Computed values

With PET-OMat-S (machine-learned potential), we obtain for NbNi2Si2 (I4/mmm) a VRH shear modulus G of 76.70 GPa, a polycrystalline Young's modulus (Hill) of 202.8 GPa, an elastic constant C11 of 254.7 GPa, an elastic constant C12 of 150.6 GPa, an elastic constant C13 of 154.4 GPa and an elastic constant C33 of 282.8 GPa. With rev-vdW-DF2, we obtain for Hf3Se3S2Te (P1) a formation energy from the elements of -1.43 eV atom⁻¹. With HSE06 hybrid DFT, we obtain for Cd5MgS2Te4 (P3m1) (at 3 gigapascals) (remark: without LO-TO splitting) a top zone-centre optical mode of 389 1/cm. With r2SCAN meta-GGA, we obtain for Au3NbS3Te (R3m) an atomic volume of 26.8 Å³/atom. With SCAN0, we obtain for layered lithium cobalt dioxide (R-3m) (uniaxially strained by +3.6% along [1-100], zero transverse strain) a computed lowest direct bandgap of 5.842 eV. Calculations on Ga3LaZn2 (P6/mmm) with BLYP yield a formation energy from the elements of -0.25 eV atom⁻¹. Calculations on Ba2SSe5 (C2) with DSH+SOC yield a computed VBM–CBM gap of 1.90 eV. With r²SCAN+D3(BJ)-ATM, we obtain for Ba3SrTa2O9 (P-3m1) a formation energy from the elements of -3.31 eV atom⁻¹. Calculations on RuW (Pm-3m) with GGA-PBEsol yield a density ρ of 16.03 g cm⁻³, an average nearest-neighbour interatomic distance of 2.676 angstrom, a lattice parameter a of 3.090 angstrom and a W-site bond length averaged over the 8 nearest neighbours of 2.676 angstrom. With rMS-RPBEl, we obtain for SnMoTe4 (P-6m2) (on the lattice of TiMoTe4) an average DOS within approximately ±0.2 eV of the Fermi level of 0.346 states/eV per atom. With r2SCAN meta-GGA, we obtain for Fe2O7Sb2 (C2/m) (remark: not the ground state; without LO-TO splitting) a top zone-centre optical mode of 885 1/cm. Calculations on CuAuCdSnTe4 (I-4) with PET-OMAD-S (machine-learned potential) yield an atomic volume of 31.0 Å³/atom. With HSEsol, we obtain for AlCrCu2O4 (C2/m) a maximum local spin moment of 2.828 μB. Calculations on Ag2BaMg2 (I4/mmm) with PET-MAD-S 1.6 (machine-learned potential) yield a formation energy from the elements of -0.23 eV atom⁻¹. With HSE06 hybrid DFT, we obtain for HfN2O4Sc2Zr (C2) a computed lowest direct bandgap of 3.933 eV. Calculations on W4Ag (I4/mmm) with DFT-LDA yield an average DOS within approximately ±0.2 eV of the Fermi level of 0.889 states/eV per atom.